Calculated properties

Within r2SCAN meta-GGA, the Σ17 (410)[001] symmetric tilt grain boundary in fcc Cu (pulled along its normal at 0 K with the lateral lattice held, 54-site bicrystal 3.6 Å across at its narrowest with boundaries 12 Å apart, 450 eV cutoff, strain counted from the clean bicrystal's length) is found to have a bond length of the Cu–Cu neighbors most stretched under load at peak stress of 4.19 Å, a radius of the biggest void at the stress peak, to the nearest nucleus of 2.2 Å and a largest lateral slip between neighbouring atoms at the highest stress of 0.1 Å.